Calculated properties

Within HISS, H interstitial near the amorphous SiO$_{2}$/amorphous InGaZnO$_{4}$ interface (host a-InGaZnO$_{4}$, depth from interface 1: 0.9 Å, bonded neighbors: 1 O at q = +1, 2 Ga at q = -1) (remark: one site in one model; the same calculation in HSE06 missed its lab check) is found to have an effective correlation energy U (charge 0) of -4.30 eV.
A C atom (in C4H12N2Si; bonded to 3 H and N; one of 4 alike) of reacted SiH2(NMe2)2 (split into C4H12N2Si (on Al and Ru) and 2 × H (on Ru)) on pristine RuAl(110) (θ = 1.00 nm⁻²) was studied in RPBE ΔSCF on r2SCAN+rVV10 geometries (remark: not checked against measurements; other products may be lower; the hole is probably overscreened in this small cell; a charge-transfer final state, so the main line may lie higher), where its core-level C 1s binding-energy shift (relative to C bonded to 3 H and N in gaseous SiH2(NMe2)2, after adding the adsorbate-free surface's work function) equals -0.79 eV.
Within PBEsol, a single indium atom on the (110) face of molybdenum (remark: the same calculation in r2SCAN+rVV10 missed its lab check on barriers) is found to have a hopping diffusion barrier in the easiest direction of 0.263 eV.
Within rev-vdW-DF2 with HSE06 band edges, interstitial Ta in zinc-blende InSb (space group F-43m) (with the pure elements as reservoirs) (remark: an unsure finite-size correction; a lower state may be missing; not checked against measurements) is found to have a formation energy with Fermi level in mid gap of 3.52 eV and a most stable charge with Fermi level in mid gap of 2 e.
the reaction SiH(CH3)3* → Si(CH3)3* + H* on Co(0001) was studied in optB88-vdW//rev-vdW-DF2 (remark: the same calculation in rev-vdW-DF2 missed its lab check; the path may rise further; it probably has a faster way to split; only an estimate, as no saddle converged), where its activation barrier from the adsorbed reactant equals 0.45 eV and its energy of the transition state relative to the gas-phase reactant equals -0.05 eV.
the dissociation of adsorbed CH$_{3}$I into adsorbed CH$_{3}$ and I on Cu(111) was studied in harmonic transition-state theory on RPBE//rev-vdW-DF2 (remark: the reactant is unbound in this method, so this means little), where its log10 of the forward rate constant in s⁻¹ (200 °C) equals 5.0, its log10 of the forward rate constant in s⁻¹ (300 °C) equals 6.3 and its log10 of the forward rate constant in s⁻¹ (400 °C) equals 7.3.
Within r2SCAN + T-matrix and Boltzmann transport, Hf on the Ga site in zinc-blende gallium arsenide (space group F-43m) (charge state +1, free-carrier scattering neglected) (remark: this method missed its lab check on dopants that give free carriers; the defect's scattering is probably a little low) is found to have a threshold defect concentration (lowering the lattice thermal conductivity at 300 K by 10%) of 6e+18 cm⁻³ and a threshold defect concentration (lowering the lattice thermal conductivity at 300 K by 50%) of 1.1e+20 cm⁻³.
the O⁺ + IrF$_{4}$⁻ ion-pair channel of gas-phase IrOF$_{4}$ under electron impact was studied in B2GP-PLYP-D3(BJ)//ωB97X-D3(BJ) (remark: not checked against measurements), where its thermochemical threshold energy at 0 K equals 12.41 eV.